{"formula": "Cr2FeB2", "sg": "P4/mbm", "xc": "r²SCAN", "bulk modulus [GPa]": 282}
{"formula": "AgInHfS4", "sg": "Imma", "xc": "r²SCAN", "electrons per atom (filled shells, Ag 4d)": 9.8, "band centre from the valence band top (filled shells, Ag 4d) [eV]": -2.89, "electrons per atom (filled shells, In 5s)": 0.9, "band centre from the valence band top (filled shells, In 5s) [eV]": -6.31, "electrons per atom (filled shells, In 5p)": 1.5, "electrons per atom (filled shells, Hf 5d)": 2.5}
{"formula": "La4GeBiSe2", "sg": "P2/m", "xc": "r2SCAN+rVV10", "elastic constant (C44) [GPa]": 51.9, "elastic constant (C55) [GPa]": 50.3, "elastic constant (C66) [GPa]": 38.5, "elastic constant (C15) [GPa]": -21.5, "elastic constant (C25) [GPa]": 18.6, "elastic constant (C35) [GPa]": 0.5}
{"formula": "Pt2Y6Se3S", "sg": "C2/m, No. 12", "xc": "r²SCAN", "formation energy [eV/atom]": -1.84}
{"formula": "intermetallic AuZn", "sg": "P213, No. 198", "xc": "r²SCAN", "interband ε2 (3 eV)": 8.2, "interband ε2 (5 eV)": 3.9}
{"formula": "MnRbCl2F", "sg": "P4/mmm, No. 123", "xc": "r2SCAN+U", "field gradient Vzz (F) [×10²¹ V/m²]": 8.93, "field gradient's asymmetry (F)": 0.00}
{"formula": "Be2Cs2AsP", "sg": "Cm, No. 8", "xc": "HSE06", "calculated band gap [eV]": 2.26}
{"formula": "intermetallic Fe5Ir3", "sg": "Cmmm, No. 65", "xc": "r²SCAN", "magnetisation [T]": 2.04, "spin polarisation at Fermi level [%]": -37}
{"formula": "TlMnNpS4", "sg": "P21/m", "xc": "r²SCAN", "formation energy [eV/atom]": -1.15}
{"formula": "C6H7ClN2O2", "sg": "P-1", "xc": "r2SCAN+rVV10", "distance to the next valence band [eV]": 0.08}
{"formula": "Au2PdAl", "sg": "Fmmm", "xc": "r²SCAN", "permittivity at 633 nm (ε1)": -9.3, "permittivity at 633 nm (ε2)": 16}
{"formula": "intermetallic La2ZnAl3", "sg": "P63/mmc, No. 194", "xc": "r²SCAN", "width of hyperbolic range [eV]": 0.00, "mean interband ε2 from 800 to 2500 nm": 47}